DFT results

compound	space group	theory	result	experiment
NaCl-type YSb	-	r2SCAN+rVV10	formation enthalpy -1.41 eV/atom	formation enthalpy = -50 kcal/mol (NaCl type)
Ca2InNbO6	P21/c	r2SCANh	cell parameter a 5.501 Å; b-axis lattice constant 5.705 Å; length of lattice vector c 9.637 Å; unit-cell angle β 124.96 deg	-
cubic Na$_2$S	-	PBE0	theoretical lowest direct bandgap 4.19 eV	-
C15 GdRh$_2$	-	BEEF-vdW	spin moment at the Gd site 6.99 μ_B	-